First-principles data

When an O atom (bonded to 1 In, 1 Ga and 2 Zn; 3.04 Å from the defect) at interstitial H (charge -1; as H on metal; nearest metals Zn at 1.6 Å, Zn at 1.7 Å, In at 3.2 Å, In at 3.2 Å and Ga at 3.3 Å) in InGaZnO₄ with an amorphous structure is calculated with HSE06 on r2SCAN geometries (remark: such values missed their lab check; a learned potential made the glass; usually not the lowest form at this charge), the quadrupole coupling C_Q of ¹⁷O is 2.65 MHz.